| Formula | Symmetry | Method | Result | experiment |
|---|---|---|---|---|
| chalcopyrite ZnSiAs2 | I-42d | r²SCAN+rVV10 | density 4.75 g/cm³; energy above competing phases -111 meV/atom; cohesive energy 3.42 eV/atom | density 4.7 g/cm³ (chalcopyrite) |
| Ta2W5 | R-3m | r2SCAN meta-GGA | density 18.56 g/cm³; energy above competing phases 3 meV/atom; cohesive energy 8.06 eV/atom; states at Fermi level 0.35 per eV per atom | - |
| Mg5Hf3 | P-6m2 | r2SCAN meta-GGA | density 6.09 g/cm³; energy above competing phases 26 meV/atom; cohesive energy 3.46 eV/atom; states at Fermi level 0.47 per eV per atom | - |
| Sr2VCl6 | P2_1/c | r2SCAN meta-GGA | density 3.20 g/cm³; energy above competing phases 2 meV/atom; cohesive energy 4.26 eV/atom | - |
| CaNi7C32O32 | R3 | r²SCAN+rVV10 | density 1.94 g/cm³; energy above competing phases 486 meV/atom; cohesive energy 5.83 eV/atom | - |
| CaPbTi2O6 | Amm2 | r²SCAN+U | density 5.71 g/cm³; energy above competing phases 15 meV/atom | - |
| La3CoZn | C2/m | r2SCAN meta-GGA | density 6.73 g/cm³; energy above competing phases 57 meV/atom; cohesive energy 3.71 eV/atom; states at Fermi level 0.68 per eV per atom | - |
| TaRhTe4 | Pmn2_1 | r²SCAN+rVV10 | density 8.27 g/cm³; energy above competing phases -19 meV/atom; cohesive energy 4.50 eV/atom; states at Fermi level 0.13 per eV per atom | - |